DFT results

r2SCAN+rVV10 on rescaled rev-vdW-DF2 geometries predicts that the W_Ir defect 0.3 Å beneath the Al/Ir-terminated (110) surface of IrAl (remark: the same calculation in rev-vdW-DF2 missed its lab check on pure metals) has a reaction energy ΔE for host + W(s) → W-substituted host + Ir(s) of 2.65 eV and an E$_{seg}$ (vs. equivalent site 4.4 Å deep, negative when this site is preferred) of -0.62 eV.

BEEF-vdW on rescaled rev-vdW-DF2 geometries gives O in place of one Ti atom 2.8 Å below the Si/Ti-terminated C54-TiSi2(131) surface (axes a < b < c, O relaxes off the site) (remark: the same calculation in rev-vdW-DF2 missed its lab check on pure metals) an E$_{sub}$ (O from H$_2$O(g) − H$_2$(g), Ti to Ti(s)) of 3.54 eV and an E$_{seg}$ (vs. equivalent site 4.6 Å deep, negative when this site is preferred) of -0.08 eV.